ZrSn2 (Fddd)
functional: r2SCAN
second-largest principal plasma energy ħω_p as a fraction of the largest: 0.97
solar-weighted absorptance of a planar surface: 43 %
plasmonic figure of merit −ε′/ε″ at 1550 nm: 0.24
optical reflectance for 1550 nm light: 68 %
reflectance contrast between polarisations at 1550 nm: 9 points

orthorhombic As₄Ni₄Zr₃ (Immm)
functional: r2SCAN, with independent particles
248 nm k value of the film: 2.16
refractive index n of the film at 248 nm: 2.55

monoclinic Ag₂Ba₂CeS₅ (C2/m)
functional: HSE06
computed electronic band gap: 1.42 eV

Mg2HgTe3 (Cc)
functional: r2SCAN+rVV10
mass density: 5.17 g/cm3
signed distance to the hull of all other phases (positive above): 12 meV atom⁻¹
cohesive energy: 2.69 eV per atom